Crystal, Case, Functional, Remark, Result
H scission step BHOC(CH3)(CHC(CH3)(O))* → BOC(CH3)(CHC(CH3)(O))* + H* on the (111) facet of Ir, -, rev-vdW-DF2, "this method missed its lab check; no saddle, as the path falls straight to the products", energy of the proposed path's top above the adsorbed reactant 0.14 eV
*AlBr2I → *AlBr2 + *I on Al3Ti(110) (Al-terminated), -, RPBE//rev-vdW-DF2, no saddle was found on the path, energy of the proposed path's top above the adsorbed reactant 0.04 eV; energy of the proposed path's top relative to the gas-phase reactant -1.26 eV
O2* → 2 O* on C2H5-precovered Ru(0001) (5.9 C2H5/nm²), A = 1.02 nm², RPBE//rev-vdW-DF2, an adsorbed state may be short-lived; no saddle was found on the path, energy of the proposed path's top above the adsorbed reactant 0.11 eV
MoOF3(a) → MoOF2(a) + F(a) on the Mo(111) facet, -, optB88-vdW//rev-vdW-DF2, the same calculation in rev-vdW-DF2 missed its lab check; no saddle was found on the path; the top lies below the separated reactants or products, energy of the proposed path's top above the adsorbed reactant -0.01 eV